DFT results

Formula & Space group & Method & Calculated ΔE$_g$ (smallest vertical gap minus band gap, GLLB-SC) [eV] \\
\hline
PdPt$_2$P$_6$ & P2$_1$/c & GLLB-SC & 0.17 \\